Computed values

Within r2SCAN+rVV10, the ligand transfer F* + AlCl(CH3)2 → Cl* + AlF(CH3)2, which hands Cl to a top Ga atom (originally bonded to 6 F) on GaF3(01-12) (6-fold coordinated site) (periodic surface cell, 2.01 nm² in area) is found to have a Cl-Ga distance of the newly formed bond in the product of 2.13 Å.